Simulation summary

Crystal	Case	Method	Remark	Result
non-crystalline InGaZnO4 formed by cooling at 3 kelvin per picosecond	O atom (bonded to 2 In and 1 Ga; 3.03 Å from the defect) at interstitial H (charge +1; as a hydroxyl; nearest metals In at 2.5 Å, In at 2.7 Å, In at 2.7 Å, Zn at 2.7 Å and Ga at 2.7 Å)	LAK on r²SCAN geometries	such values missed their lab check; a learned potential made the glass	quadrupole coupling C_Q of ¹⁷O 5.28 MHz
dehydrated amorphous SiO2 with strained, exposed Si sites and 1.4 free OH/nm²	C atom (bonded to H, O and 2 C) of intact adsorbed AlMe2(OiPr), adsorbate coverage of 0.69 per nm²	r²SCAN ΔSCF on r²SCAN+rVV10 geometries	not checked against measurements; one small patch, and a learned potential made the glass; the surface is metastable, as it has a lower form; at best metastable, as a reacted form is lower	core-level C 1s binding-energy shift (relative to C bonded to H, O and 2 C in gaseous AlMe2(OiPr)) 0.87 eV; initial-state part of the C 1s shift (relative to C bonded to H, O and 2 C in gaseous AlMe2(OiPr)) 1.58 eV; final-state (screening) part of the C 1s shift (relative to C bonded to H, O and 2 C in gaseous AlMe2(OiPr)) -0.71 eV
clean W(110)	reaction Hf(NMe2)4 → C8H23HfN4* + H* (by C-H scission; Hf(NMe2)4 = tetrakis(dimethylamido)hafnium) at a full inhibitor layer of butanoic acid (bound by nPrCOOH → C4H7O* + O* + ½ H2; 4.0 per nm²), in-plane cell area 1.48 nm², pressure of the gas 10 Pa	transition-state theory on optB88-vdW//r²SCAN+rVV10	not checked against measurements; a product has no bond to the surface, and might desorb; an unconfirmed saddle; with estimated vibrations	log10 of the reverse rate constant in s⁻¹ (250 °C) 10.9
H-transfer step from adsorbed CH3C(CH2)(O)C(CH)CH2 to the Ru(10-11) surface, CH3C(CH2)(O)C(CH)CH2* → CH3C(CH)(O)C(CH)CH2* + H*	-	rev-vdW-DF2	-	C-H distance in the transition state (breaking bond) 1.72 Å; magnitude of the transition state's imaginary frequency (rigid slab) 884 cm-1; net Bader charge on the adsorbate in the transition state -1.26 e; zero-point correction to the forward barrier -0.14 eV
isolated Rb⁰–Ba⁰ atom pair	μ < 0 if Ba is δ−, lowest-energy electronic solution found	scalar-relativistic r²SCAN	-	dipole moment (1.4 Å apart) -0.75 D; dipole moment (1.5 Å apart) -0.60 D; dipole moment (1.6 Å apart) -0.27 D; dipole moment (1.8 Å apart) 0.30 D; dipole moment (2 Å apart) 0.25 D; dipole moment (2.2 Å apart) -1.46 D
gaseous ZnCl(OMe)⁺	doublet, cation of: chloro(methoxo)zinc	ωB97X-D3(BJ)	-	Zn-Cl distance 2.041 Å; Zn-O distance 1.906 Å; Cl-Zn-O angle 179 degrees
reaction Mo((CH3)3CN)2(N(CH3)2)2(g) + 2/3 Si3H8(g) → MoSi2(s) + 2 CH3C(CH2)CH3(g) + 2 CH3NCH2(g) + 14/3 H2(g) + N2(g)	-	r²SCAN+rVV10//rev-vdW-DF2	this method missed its lab check, putting depositions too far uphill	electronic reaction energy 2.41 eV; reaction free energy with each gas at 1 bar (200 °C) -3.51 eV; reaction free energy with each gas at 1 bar (300 °C) -4.56 eV; reaction free energy with each gas at 1 bar (400 °C) -5.62 eV
gaseous P(OEt)2⁻	singlet, anion of: diethoxophosphorus	ωB97X-D3(BJ)	-	Hirshfeld charge on the P atom -0.31 e; least positive Hirshfeld charge on one ethoxo ligand -0.36 e; most positive Hirshfeld charge on one ethoxo ligand -0.33 e